DFT results

PBEsol run on Rh4Al (110) surface [No. 87], 16.9 Å thick finished: density of states within about 0.2 eV of the Fermi level = 1.137 states/eV per atom
MS-B86bl run on Cu7Zn2Ga2 (010) surface [No. 44], 5.4 Å thick (remark: doubtful) finished: density of states within about 0.2 eV of the Fermi level = 0.405 states/eV per atom
r2SCAN run on Zr3Mn3Ge2Si, (10-10) slab, ~11 Å thick, indexed on the ordered crystal's axes finished: density of states within about 0.2 eV of the Fermi level = 0.586 states/eV per atom, spin polarisation near the Fermi level = -9.49 %, largest spin moment on one atom = 3.420 μB
SOGGA run on Nb5Mo [No. 123] finished: density of states within about 0.2 eV of the Fermi level = 1.186 states/eV per atom
HSE06 run on NbPt (100) surface [No. 51], 6.9 Å thick finished: density of states within about 0.2 eV of the Fermi level = 0.854 states/eV per atom
SOGGA run on Hf4CoP (101) surface [No. 124], 8.1 Å thick finished: density of states within about 0.2 eV of the Fermi level = 0.931 states/eV per atom
PBEsol run on VPdAu (100) surface [No. 107], 11.0 Å thick finished: density of states within about 0.2 eV of the Fermi level = 1.066 states/eV per atom
HSE06 run on InSn2Sb (110) surface [No. 122], 7.0 Å thick finished: density of states within about 0.2 eV of the Fermi level = 0.150 states/eV per atom
BEEF-vdW run on V2Fe (10-10) surface [No. 164], 14.0 Å thick finished: density of states within about 0.2 eV of the Fermi level = 0.928 states/eV per atom
r2SCAN run on FePt3 [P63/mmc], (10-10) surface, 9.5 Å film finished: density of states within about 0.2 eV of the Fermi level = 0.806 states/eV per atom, spin polarisation near the Fermi level = -41.51 %, largest spin moment on one atom = 3.553 μB
PBEsol run on V2WMo2 (10-11) surface [No. 166], 7.2 Å thick finished: density of states within about 0.2 eV of the Fermi level = 1.129 states/eV per atom
MVS run on CoPtNi3 (11-20) surface [No. 160], 7.7 Å thick finished: density of states within about 0.2 eV of the Fermi level = 1.352 states/eV per atom, spin polarisation near the Fermi level = -76.66 %, largest spin moment on one atom = 2.089 μB
PBEsol run on Ti4AuZnC2 [No. 187] finished: density of states within about 0.2 eV of the Fermi level = 0.722 states/eV per atom, shear modulus (Hill average) = 74.24 GPa, Young's modulus (Hill average) = 191.4 GPa, elastic constant C11 = 275.7 GPa, elastic constant C12 = 117.1 GPa, elastic constant C13 = 78.35 GPa
HSE06 run on BaAg5Zn2 [Immm], (010) surface, 7.6 Å film (remark: doubtful) finished: density of states within about 0.2 eV of the Fermi level = 0.446 states/eV per atom
HSEsol+SOC run on V5Ge [No. 65] finished: density of states within about 0.2 eV of the Fermi level = 0.537 states/eV per atom
r2SCAN run on Hf6AlAs2 [No. 189] finished: density of states within about 0.2 eV of the Fermi level = 0.258 states/eV per atom
HSE06 run on NbPt8 [No. 139] finished: density of states within about 0.2 eV of the Fermi level = 0.673 states/eV per atom
HSE06 run on FePt2Ni8, (100) slab, roughly 12 angstroms thick, using the ordered phase's crystallographic axes, outermost platinum atoms replaced by manganese finished: density of states within about 0.2 eV of the Fermi level = 0.233 states/eV per atom, spin polarisation near the Fermi level = -4.00 %, largest spin moment on one atom = 4.222 μB
mBEEF run on NbWMo4 [Cmm2] finished: density of states within about 0.2 eV of the Fermi level = 0.493 states/eV per atom
HISS run on YHf2Rh3 [No. 123] finished: density of states within about 0.2 eV of the Fermi level = 0.429 states/eV per atom
PBEsol run on NpPd2Si2 (100) surface [No. 139], 6.0 Å thick (remark: not the ground state) finished: density of states within about 0.2 eV of the Fermi level = 1.808 states/eV per atom, spin polarisation near the Fermi level = 63.73 %, largest spin moment on one atom = 3.780 μB
HISS run on La3In2Ga2 (010) surface [No. 12], 10.4 Å thick finished: density of states within about 0.2 eV of the Fermi level = 0.637 states/eV per atom
N12 run on Y3Ru2Ge4 (010) surface [No. 12], 4.3 Å thick finished: density of states within about 0.2 eV of the Fermi level = 0.925 states/eV per atom
r2SCAN run on Ni5Zn2As (100) surface [No. 139], 3.6 Å thick finished: density of states within about 0.2 eV of the Fermi level = 1.057 states/eV per atom
HISS run on MgPtPdAl (110) surface [No. 216], 4.4 Å thick finished: density of states within about 0.2 eV of the Fermi level = 0.375 states/eV per atom
r2SCAN run on V3Mo3Sb2 (10-10) surface [No. 155], 10.1 Å thick finished: density of states within about 0.2 eV of the Fermi level = 0.783 states/eV per atom
PBEsol run on TiCu3 [Pmmn], (100) surface, 6.4 Å film finished: density of states within about 0.2 eV of the Fermi level = 1.013 states/eV per atom
r2SCAN run on Ti4WCo3 [No. 123] finished: density of states within about 0.2 eV of the Fermi level = 0.902 states/eV per atom
AM05 run on TiTaW2 (110) surface [No. 216], 9.0 Å thick finished: density of states within about 0.2 eV of the Fermi level = 1.195 states/eV per atom
HSE06 run on TiAl (titanium aluminide) [No. 51] finished: density of states within about 0.2 eV of the Fermi level = 0.700 states/eV per atom
PBEsol run on Pt2Sn3 (11-20) surface [No. 167], 10.2 Å thick finished: density of states within about 0.2 eV of the Fermi level = 0.485 states/eV per atom
PBEsol run on Co2Pt2Ni3 (11-20) surface [No. 160], 5.2 Å thick (remark: doubtful: the cell isn't fully relaxed) finished: density of states within about 0.2 eV of the Fermi level = 1.330 states/eV per atom, spin polarisation near the Fermi level = -72.90 %, largest spin moment on one atom = 2.023 μB